Simulation summary

Calculations on the Ni₂GeSi(010) surface (space group Pmn2₁, no. 31) (5.3 Å thick film) with PBEsol yield a surface energy γ of 1.92 J/m^2.
With vdW-DF, we obtain for the AlAs(110) surface (6.0 Å thick film) a surface energy γ of 0.83 J/m^2.
With r2SCAN, we obtain for the BN(110) surface (space group F-43m, no. 216) (9.0 Å thick film) (remark: doubtful: it includes the strain energy of another functional's geometry) a surface energy γ of 2.96 J/m^2.
Calculations on the (001) surface of Ruddlesden-Popper Sr2TiO4 (space group I4/mmm) (18.8 Å film) with rigid-ion Morse (force field) yield a surface energy γ of 0.68 J/m^2.
Calculations on the (101) surface of CaCo2As2 (space group I4/mmm) (7.4 Å film) with PBEsol yield a surface energy γ of 1.18 J/m^2.
Calculations on the MnP-type PdSn(010) surface (7.8 Å thick film) with PBE (remark: doubtful: it includes the strain energy of another functional's geometry) yield a surface energy γ of 1.05 J/m^2.
With AM05, we obtain for the Al₃P₂As(11-20) surface (space group P3m1, no. 156) (9.9 Å thick film) (remark: doubtful: it includes the strain energy of another functional's geometry) a surface energy γ of 0.89 J/m^2.
Calculations on the O'3-NaNiO₂(100) surface (space group C2/m, no. 12) (10.1 Å thick film) with SevenNet-0 (machine-learned potential) yield a surface energy γ of 1.01 J/m^2.
With PET-MAD-S 1.6 (machine-learned potential), we obtain for the Si₃CGe₂(100) surface (space group Imm2, no. 44) (7.2 Å thick film) a surface energy γ of 1.20 J/m^2.
Calculations on the GeSi₂C₂Sn(11-20) surface (space group P3m1, no. 156) (3.5 Å thick film) with PBEsol yield a surface energy γ of 0.82 J/m^2.
With PBE+D3(BJ), we obtain for the (11-20) surface of CdHgZnTe3 (space group P3m1) (9.0 Å film) (remark: doubtful: it includes the strain energy of another functional's geometry) a surface energy γ of 0.32 J/m^2.
With PBEsol, we obtain for the GeSc₂S₄(100) surface (space group I-4m2, no. 119) (5.2 Å thick film) a surface energy γ of 0.32 J/m^2.
With PBE, we obtain for the (110) surface of HfZrCN (space group P4/mmm) (6.9 Å film) a surface energy γ of 1.50 J/m^2.
With PET-OMat-S (machine-learned potential), we obtain for the TiN(110) surface (10.5 Å thick film) a surface energy γ of 2.67 J/m^2.
With SCAN, we obtain for the β-Sn₃N₄(0001) surface (space group P6₃/m, no. 176) (8.7 Å thick film) (remark: doubtful: it includes the strain energy of another functional's geometry) a surface energy γ of 1.82 J/m^2.
With PBE, we obtain for the ZnSiN₂(11-20) surface (space group P3m1, no. 156) (7.7 Å thick film) a surface energy γ of 0.94 J/m^2.
Calculations on the AlBP₂(100) surface (space group C2/m, no. 12) (5.9 Å thick film) with PBEsol yield a surface energy γ of 0.72 J/m^2.
Calculations on the RuP(100) surface (space group Pnma, no. 62) (8.2 Å thick film) with PBEsol yield a surface energy γ of 2.49 J/m^2.
With MACE-MPA-0 (machine-learned potential), we obtain for the (100) surface of Zr2PbSi (space group Pmn21) (6.0 Å film) a surface energy γ of 1.30 J/m^2.
With PBE, we obtain for the zinc-blende GaN(110) surface (space group F-43m, no. 216) (4.8 Å thick film) (remark: doubtful: it includes the strain energy of another functional's geometry) a surface energy γ of 1.80 J/m^2.
Calculations on the TiPtNiAl₃(010) surface (space group Amm2, no. 38) (7.8 Å thick film) with PBEsol yield a surface energy γ of 1.85 J/m^2.
Calculations on the 2H-CuGaO₂(11-20) surface (5.9 Å thick film) with PBE+D3(BJ) (remark: doubtful: it includes the strain energy of another functional's geometry) yield a surface energy γ of 1.21 J/m^2.
With PBE, we obtain for the PbSnTe₂(11-20) surface (space group R-3m, no. 166) (9.2 Å thick film) a surface energy γ of 0.20 J/m^2.
Calculations on the Ge₅Si₂C₃(11-20) surface (space group R3m, no. 160) (5.2 Å thick film) with r2SCAN (remark: doubtful: it includes the strain energy of another functional's geometry) yield a surface energy γ of 0.88 J/m^2.
With r2SCAN, we obtain for the ZrWC(11-20) surface (space group P3m1, no. 156) (6.3 Å thick film) (remark: doubtful: it includes the strain energy of another functional's geometry) a surface energy γ of 2.80 J/m^2.
With r2SCAN, we obtain for the B20 NiSi(001) surface (space group P2₁3, no. 198) (11.2 Å thick film) a surface energy γ of 0.89 J/m^2.
Calculations on the YSc₂In₂N₅(110) surface (space group I4mm, no. 107) (9.4 Å thick film) with revTPSS (remark: doubtful: it includes the strain energy of another functional's geometry) yield a surface energy γ of 1.01 J/m^2.
Calculations on the TiIrO₄(010) surface (space group Cmmm, no. 65) (9.7 Å thick film) with PBE yield a surface energy γ of 0.87 J/m^2.
Calculations on the pyrite-type CoTe₂(110) surface (4.4 Å thick film) with PBE yield a surface energy γ of 0.56 J/m^2.
With PBEsol, we obtain for the (111) surface of cubic BaCl2 (space group Fm-3m) (12.5 Å film) a surface energy γ of 0.20 J/m^2.
Calculations on the TaNbAsP(010) surface (space group Imm2, no. 44) (6.8 Å thick film) with r2SCAN (remark: doubtful: it includes the strain energy of another functional's geometry) yield a surface energy γ of 2.54 J/m^2.
With r2SCAN+rVV10, we obtain for the (100) surface of Hf2PbSi (space group Pmn21) (7.9 Å film) (remark: doubtful: it includes the strain energy of another functional's geometry) a surface energy γ of 1.53 J/m^2.